Calculated properties

When La<sub>2</sub>Mg<sub>2</sub>Sb<sub>3</sub> in C2/m, no. 12 is calculated with r2SCAN+rVV10 (remark: the magnetic order is undecided), the net magnetization is 0.05 μB per atom.
We ran r2SCAN+rVV10 on CdZn<sub>2</sub>Se<sub>3</sub> in Cc, no. 9 and found that its V/N is 24.2 A^3/atom.
We ran DFT (r2SCAN) on ScTaN2 in P4/mmm and found that its V/N is 10.8 A^3/atom.
When Pb<sub>15</sub>CrTe<sub>16</sub> in Im-3m, no. 229 is calculated with HSEsol, the formation energy from the elements is -0.42 eV/atom.
We ran r2SCAN+rVV10 on In<sub>2</sub>AsTe in P4/mmm, no. 123 and found that its calculated density is 6.90 g cm⁻³, its E<sub>hull</sub> (compound itself excluded from the hull) is 158 meV per atom, its cohesive energy per atom is 2.96 eV/atom and its density of states at the Fermi level is 0.22 per eV per atom.
When the (0001) surface of 1T-TiSe2 in P-3m1 is calculated with r2SCAN+rVV10, the γ<sub>surf</sub> is 0.18 J/m2.
We ran DFT (PBEsol) on MnCoAl<sub>2</sub> in I4/mmm, no. 139 and found that its largest local moment is 2.21 Bohr magnetons, its volume magnetization μ<sub>0M</sub> is 0.00 T and its magnitude of the spin polarisation P at the Fermi energy is 0.00 %.
When CuGa2AsS2 in I-4m2 is calculated with derived from HSE06, and from the study of doping limits (r2SCAN, against HSE06's band edges), the width of the Fermi-level window between the doping limits is 1.24 eV.
When Ca<sub>6</sub>Sn<sub>2</sub>NF in Fm-3m, no. 225 is calculated with DFT (r2SCAN), the calculated bandgap is 0.38 eV.
When Zr<sub>5</sub>PdSb<sub>3</sub> in P6<sub>3</sub>/mcm, no. 193 (without spin polarization) is calculated with DFT (r2SCAN), the calculated density is 8.07 g cm⁻³, the cohesive energy per atom is 5.29 eV/atom and the density of states at the Fermi level is 0.608 per eV per atom.
When SrCu<sub>2</sub>GeS<sub>4</sub> in P3<sub>2</sub>21, no. 154 is calculated with r2SCAN+rVV10, the calculated density is 4.23 g cm⁻³, the E<sub>hull</sub> (compound itself excluded from the hull) is -7 meV per atom and the cohesive energy per atom is 4.27 eV/atom. In the lab, SrCu2GeS4 (trigonal) shows a density of 4.12 g/cm³ (calculated from X-ray cell).
When Ge<sub>2</sub>VO<sub>6</sub> in P4<sub>2</sub>/mnm, no. 136 is calculated with r2SCAN+U, the calculated density is 5.69 g cm⁻³.
We ran an optimally tuned hybrid with spin-orbit coupling on LiBiS2 in R-3m and found that its calculated bandgap is 1.31 eV.
When a Hf<sub>3</sub>P(210) slab in P4<sub>2</sub>/n, no. 86 is calculated with DFT (r2SCAN), the γ<sub>surf</sub> is 2.14 J/m2.
We ran r2SCAN+rVV10 on CdAlSbS in Cc, no. 9 and found that its calculated density is 4.59 g cm⁻³, its E<sub>hull</sub> (compound itself excluded from the hull) is 66 meV per atom and its cohesive energy per atom is 3.26 eV/atom.
When zinc-blende InP in F-43m is calculated with DFT (r2SCAN), the shear modulus of elasticity is 34.3 GPa and the modulus of elasticity is 88.2 GPa. In experiments on InP (F-43m), the shear modulus is 34 GPa and the Young's modulus is 89 GPa.
We ran HSE06, as a correction to r2SCAN+rVV10 on a zinc-blende GaAs(110) slab in F-43m, no. 216 and found that its ionization energy (HSE06) is 5.31 eV and its HSE06 electron affinity is 4.13 eV. In experiments on it, the ionisation energy is 5.4 eV (single crystal, (110) face, cleaved surface, photoelectric yield spectra) and the electron affinity is 4.07 eV (single crystal, (110) face, photoelectric threshold minus gap).
We ran r2SCANh on shandite-type Ni<sub>3</sub>Sn<sub>2</sub>S<sub>2</sub> in R-3m, no. 166 and found that its calculated density is 7.02 g cm⁻³. Measurements on it find a density of 6.97 g/cm³ (rhombohedral, calculated from X-ray cell).
When YOsB<sub>2</sub> in Pnma, no. 62 is calculated with DFT (r2SCAN), the shear modulus of elasticity is 136 GPa and the modulus of elasticity is 338 GPa.
We ran r2SCAN+rVV10 on Hf<sub>3</sub>GeO<sub>8</sub> in I-42m, no. 121 and found that its elongation of the equilibrium crystal shape is 1, its flatness of the equilibrium crystal shape is 1.11, its area fraction of the dominant facet family in the Wulff shape is 41 %, its Wulff-shape surface energy Σγ_hkl A<sub>hkl</sub>/ΣA_hkl is 1.84 J/m2, its energy of formation for a particle 5 nanometres in size is -3.219 eV/atom and its sphericity of the equilibrium crystal shape is 0.955.
When Ca2Al3Sn in R-3m is calculated with DFT (r2SCAN), the formation energy from the elements is -0.40 eV/atom.
We ran the study of adsorption in HSE06+D4 (starting from r2SCAN's structures) on a BaLa<sub>2</sub>O<sub>4</sub>(010) slab in Pnma, no. 62 and found that its ΔE_F* (HSE06+D4) is -0.33 eV.
We ran DFT (r2SCAN) on perovskite CaFeO<sub>3</sub> in Pnma, no. 62 and found that its calculated bandgap is 0.00 eV.
When SrBiO3 in P21/c is calculated with hybrid DFT (HSE06), the calculated lowest direct bandgap is 2.02 eV and the calculated band gap with SOC is 1.06 eV.